DFT results

Task: estimate the r²SCAN + SOC + a Boltzmann size-effect model result for A15 Mo3Si (Pm-3n) (averaged over orientations, single crystal with fully diffuse surfaces) (remark: not checked against measurements; its bulk resistivity comes from a calculation that missed its lab check).
Answer: square-wire resistivity at 295 K (5 nm wide) 31.8 μΩ cm, square-wire resistivity at 295 K (10 nm wide) 22.2 μΩ cm, square-wire resistivity at 295 K (20 nm wide) 17.5 μΩ cm and square-wire resistivity at 295 K (50 nm wide) 14.8 μΩ cm

Q: What does DFT-r2SCAN give for rhombohedral Al$_{2}$O$_{3}$ (alumina) (R$\bar{3}$c, rhombohedral) (corundum lattice, sheared along [1$\bar{1}$00] on the (0001) plane, remaining stresses kept at zero) (remark: this method missed its lab check)?
A: The ideal shear strength (first peak of the true stress) is 17.6 GPa and the ratio of the ideal strength to the shear modulus is 0.117.

Q: What does r²SCAN + transition-state theory with a kT/h prefactor give for a dangling-bond center Ga2Al≡As• near the interface between Al$_{2}$O$_{3}$ and an As-terminated GaAs(001) substrate (1.0 Å into the GaAs from interface 2, the lower As-terminated (001) face of GaAs against Al2O3, total charge 0, reaction: As-H → bare As + H in a nearby bond) (remark: one path at one site in one model; the bonds that change differ from those named; not checked against measurements)?
A: The log10 of the zero-point-corrected forward rate per second (at 125 °C) is -6.1 and the log10 of the zero-point-corrected forward rate per second (at 400 °C) is 1.9.

Task: estimate the r²SCAN on PBEsol geometries result for randomly distributed substitutional Cl on N sites in cubic TiN (titanium nitride) (Fm$\bar{3}$m, cubic) (concentration 24% on the nitrogen sublattice, 12.0 per 100 sites overall).
Answer: rough share of the projected density of states at the Fermi level (on Ti) 93 %, rough share of the projected density of states at the Fermi level (on N) 6 % and rough share of the projected density of states at the Fermi level (on Cl) 1 %

Task: estimate the PBEsol ΔSCF on r²SCAN+rVV10 geometries result for a C atom (in C4H12NSi; bonded to N and 3 C) of the adsorbed product of the step O-H* + SiH2(NHtBu)2 → O-SiH2(NHtBu)* + tBuNH2 on low-cristobalite SiO$_{2}$ (101) facet terminated by single silanols at 4.9/nm² (at a coverage of 0.61/nm²) (remark: its lab check passed, but had no case like this; the product may have lower forms).
Answer: core-level C 1s binding energy (from the vacuum level of the adsorbate-free surface, calibrated to one measured line) 291.75 eV

Task: estimate the r²SCAN+rVV10 result for pseudomorphic Co/Pd(100) (2 atomic layers) (remark: the slab's magnetism may be an artefact).
Answer: work function 4.05 eV, shortest distance from the first layer to substrate Pd 2.61 Å, Bader charge per atom of the first layer 0.16 e, magnitude of the top layer's Hirshfeld spin moment per atom 2.08 μB and top layer's d-band centre relative to the Fermi level -1.91 eV

Q: What does DFT-r2SCAN give for an In atom (neighbours O at 2.04, 2.12, 2.22, 2.28 and 2.48 Å; nearest metal Ga at 2.99 Å; 2.04 Å from the defect) with the most spin in its sphere at an O vacancy (charge +1; the missing O was bonded to 2 In and 2 Zn; nearest metals Zn at 1.8 Å, In at 2.0 Å, Zn at 2.1 Å, In at 2.4 Å and Ga at 3.4 Å) in a-InGaZnO$_{4}$ model prepared by cooling at 270 K/ps (remark: not checked against measurements; a learned potential made the glass; it may ionize in a larger cell; this method's Ga and In couplings were 30 to 70% too small in two measured radicals; the isotropic part lacks core polarization; this form is never the stable one in HSE06)?
A: The isotropic ¹¹⁵In hyperfine coupling is 2265 MHz, the principal ¹¹⁵In hyperfine value (smallest in size) is 2216 MHz, the principal ¹¹⁵In hyperfine value (middle in size) is 2220 MHz and the principal ¹¹⁵In hyperfine value (largest in size) is 2358 MHz.

Task: estimate the DFT-r2SCAN result for an O atom (bonded to 1 In and 2 Ga at 1.85 to 2.10 Å) in amorphous In-Ga-Zn oxide (In:Ga:Zn = 1:2:1) (defect-free, quenched sample 4) (remark: such values missed their lab check; a learned potential made the glass).
Answer: quadrupole coupling C_Q of ¹⁷O 5.40 MHz and field-gradient asymmetry η 0.13